Simulation summary

Q: What does scalar-relativistic PBE0 give for a single gas-phase pair of neutral He and Zn atoms (head-on approach along the lowest potential curve found, at the stated c.m. energy) (remark: not checked against measurements)?
A: The distance of closest approach (at 1 eV) is 1.823 Å, the distance of closest approach (at 3 eV) is 1.409 Å, the distance of closest approach (at 10 eV) is 1.056 Å, the distance of closest approach (at 30 eV) is 0.804 Å, the distance of closest approach (at 100 eV) is 0.555 Å and the distance of closest approach (at 300 eV) is 0.3696 Å.

Q: What does r2SCAN meta-GGA give for polar orthorhombic (Pca21) Hf$_{0.5}$Zr$_{0.5}$O$_{2}$ with Sr on 6.25% of the cation sites and compensating vacancies on 3.12% of the O sites (stress-free, one Hf$_{15}$Zr$_{15}$Sr$_{2}$O$_{62}$ SQS, homogeneous ferroelectric reversal, oxygen shifting across the cation planes via the Pbcm phase) (remark: the same calculation in r2SCAN+rVV10 missed its lab check; real films switch at far lower fields)?
A: The intrinsic coercive field from the path's steepest slope (forward) is 17.6 MV/cm and the intrinsic coercive field from the path's steepest slope (backward) is 17.7 MV/cm.

Task: estimate the r2SCAN+rVV10 with PBEsol's Born charges and ε∞ result for Hf- and O-deficient SrHfO$_{3}$ perovskite (1 V_Hf and 2 V_O in 8 formula units) (lowest-energy configuration found, zero stress, space group P1, pseudocubic axes a ≤ b ≤ c, single-domain response at 0 K and constant strain) (remark: not checked against measurements).
Answer: permittivity between fields of ±1 MV/cm (along b) 24.5, polarization induced by 1 MV/cm (along b, in the stiffer sense) 2.06 μC/cm², energy density stored at 1 MV/cm (along b, in the stiffer sense) 1.02 J/cm³, polarization induced by 1 MV/cm (along b, in the softer sense) 2.09 μC/cm² and energy density stored at 1 MV/cm (along b, in the softer sense) 1.05 J/cm³

Q: What does transition-state theory on HSE06-D3(BJ)//r2SCAN+rVV10 give for the reaction [C6H6N]* + Ru(tmm)(CO)3 → [C6H6N]Ru(tmm)(CO)2* + CO (Ru(tmm)(CO)3 = tricarbonyl(trimethylenemethane)ruthenium) at a full inhibitor layer of aniline (bound by aniline + OH* → C6H6N* + H2O; 3.9 per nm²), less one molecule per cell, on a-Ta$_{2}$O$_{5}$ (4.7 OH/nm²) (1.27 nm² periodic slab, gas held at 10 Pa) (remark: not checked against measurements; from a constrained structure, not a true saddle; one patch of a glass that a learned potential made; the slab has a lower form; with estimated vibrations)?
A: The log10 of the rate constant of the reaction from the adsorbed state in s⁻¹ (250 °C) is -10.8.

Task: estimate the HSE06 hybrid DFT result for tetragonal (P42/nmc) Hf0.5Zr0.5O2 with Sc on 18.8% of the cation sites and compensating vacancies on 4.69% of the O sites (stress-free, one quasi-random Hf13Zr13Sc6O61 cell) (remark: not checked against measurements; the tetragonal cell is distorted, and is tetragonal only on average; nearer to cubic than to tetragonal).
Answer: mean optical permittivity 4.47

Task: estimate the ωB97M-V without VV10//ωB97X-D3(BJ) result for gaseous GaH2(NHMe) (name: dihydrido(methylamido)gallium).
Answer: dipole moment 0.83 D

Task: estimate the r2SCAN+rVV10 result for monoclinic (P21/c) ZrO2 with La on 12.5% of the cation sites and compensating vacancies on 3.12% of the O sites (stress-free, one quasi-random Zr28La4O62 cell).
Answer: mean static permittivity (at fixed strain) 21.0, lowest principal static permittivity (at fixed strain) 18.1, middle principal static permittivity (at fixed strain) 21.5 and highest principal static permittivity (at fixed strain) 23.3

Task: estimate the r2SCAN+rVV10//rev-vdW-DF2 result for *CH$_{3}$N → *CH$_{3}$ + *N on NbSi$_{2}$(10$\bar{1}$2) (Si-terminated) (remark: the same calculation in rev-vdW-DF2 missed its lab check; the surface itself rearranges).
Answer: activation barrier from the adsorbed reactant 2.03 eV

Q: What does rev-vdW-DF2 give for oxygen adatom on oxygen-precovered rhodium (111) (6.0 × 10¹⁴ preadsorbed atoms/cm²) (simulation cell of 1.01 nm² in the surface plane)?
A: The net Bader charge on the adsorbate is -0.69 e, the work function change on adsorption is 0.10 eV and the highest harmonic wavenumber of the adsorbate is 510 cm-1.

Task: estimate the ωB97M-V//r2SCAN+rVV10 with a CCSD(T) cluster correction result for the ligand transfer F* + Si(CH3)4 → CH3* + SiF(CH3)3, which hands CH3 to a top Si atom (originally bonded to 3 N and 1 F) on β-Si$_{3}$N$_{4}$(0001) facet functionalized with F at 6.0/nm² and NH at 6.0/nm² (lateral cell area of 1.50 nm²) (remark: r2SCAN+rVV10 missed its lab check on barriers; a lower path may exist).
Answer: activation barrier (from the adsorbed state) 3.62 eV, transition-state energy (relative to the separated reactants) 3.21 eV, reverse barrier (from the adsorbed products) 3.75 eV and overall barrier (largest rise from any state to a later one, desorption included) 3.62 eV

Task: estimate the ωB97M-V//ωB97X-D3(BJ) result for gas-phase fragmentation of the WO$_{2}$(NH$_{2}$)$_{2}$⁻ anion to WO$_{2}$(NH$_{2}$)⁻ and neutral NH$_{2}$ (remark: not checked against measurements).
Answer: dissociation energy at 0 K 3.13 eV

Q: What does CCSD(T)//ωB97X-D3(BJ) give for gaseous SiCl2(PH3) (name: dichloro(phosphine)silicon) (remark: not checked against measurements)?
A: The vertical ionization energy is 8.63 eV, the adiabatic ionization energy is 7.84 eV, the adiabatic electron affinity (the anion is in loosely held pieces) is 1.05 eV and the anion vertical detachment energy (the anion is in loosely held pieces) is 1.56 eV.